DFT results

RPBE ΔSCF on r²SCAN+rVV10 geometries predicts that a surface Ta atom (bonded to 10 Ta, and to As of the adsorbate; 0.1 Å above the adsorbate-free surface's top heavy atom) beside reacted AsH3 (split into As (on Ta) and 3 × H (on Ta)) on adsorbate-free Ta(110) (at a coverage of 0.81/nm²) (remark: its lab check passed, but had no case like this; other products may be lower) has a Ta 4f7/2 BE (vs. EF, one-point calibration to experiment) of 22.05 eV and a XPS chemical shift of Ta 4f7/2 from the substrate component of 0.48 eV.
HSE06 ΔSCF on r²SCAN+rVV10 geometries gives a Ta atom (in C10H31N5Ta, which has no bond to the surface; bonded to 5 N) of reacted Ta(NMe2)5 (turned into C10H31N5Ta (with H from the slab, with no bond to the surface)) on β-Si₃N₄(0001) (6.0 OH/nm², 6.0 NH/nm²) (at a coverage of 0.67/nm²) (remark: its lab check passed, but had no case like this; the surface is metastable, as it has a lower form; its calibration, in a metal, may not carry over; other products may be lower; less sure for a transition metal in a compound) a Ta 4f7/2 core ionization energy (relative to the vacuum level of the surface with no adsorbate, calibrated using one experimental peak) of 30.95 eV.